Ga<sub>2</sub>AlSc<sub>3</sub>N<sub>6</sub> (C2/m)
functional: PBEsol
mean distance from Al to its 6 nearest neighbours: 2.132 Å
mean distance from Ga to its 6 nearest neighbours: 2.196 Å

Cd<sub>5</sub>S<sub>4</sub>Te (11-20) surface (R3m), film thickness 8.4 Å
functional: LDA
calculated band gap: 1.36 eV
experiment: CdS0.8Te0.2 (alloy, wurtzite, P63mc): optical gap = 2.0 eV (film, direct allowed transition, optical transmission)

rock-salt AgCl (Fm-3m)
functional: r2SCAN
calculated band gap: 1.43 eV
experiment: band gap = 3.2 eV (indirect)

Ta<sub>6</sub>C<sub>5</sub>Si, (100) slab, thickness ≈ 10 Å, indexed as {110} in the underlying cubic cell, Mo substituted for the outermost Ta
functional: PBE
density of states within about 0.2 eV of the Fermi level: 0.375 states/eV per atom

In<sub>2</sub>Ir (010) surface (Fddd), film thickness 5.0 Å
functional: PBEsol
density of states within about 0.2 eV of the Fermi level: 0.545 states/eV per atom

α-NaS (10-10) surface, film thickness 17.6 Å
functional: PBE0@PBE
electron affinity: 2.52 eV

Ga<sub>4</sub>InSb<sub>5</sub> (Cm), neutral Ga-on-Sb antisite (Ga<sub>Sb</sub>) (site 5 of 5), 30-atom supercell
functional: PBE+D3(BJ)
remark: doubtful
net spin moment of the cell: 0.398 μB
largest spin moment on one atom: 0.064 μB

PbSbS<sub>2</sub>Br (C2/m)
functional: PBE0@PBE
calculated smallest direct gap: 2.635 eV